Calculated properties

With B3LYP-D4/C-PCM, we obtain for TS1 (VO(OH)2-OVO(OH)2 + HCl, V–O cleavage, V2O5 cluster model, aq.) (3 further explicit waters, etchant at 1 mol/L, its parts already together, a path on which the metal first binds the new group; at this point: V-Cl forms) a V–O distance to the leaving group of 1.803 Å, an imaginary-mode frequency νi (magnitude) of 56 cm^-1, a length of the forming V–Cl bond of 2.820 Å and an angle of the bond being formed to the leaving-group bond of 80 deg.
With B3LYP-D4/C-PCM, we obtain for IM3 in the aqueous-phase reaction of HF2⁻ with the V-O bond of VO(OH)2-OVO(OH)2 (V2O5 cluster model) (3 further explicit waters, etchant at 1 mol/L, a path on which the metal first binds the new group; at this point: with the bond whole and a new group other than water on the metal) a V–O distance to the leaving group of 2.249 Å.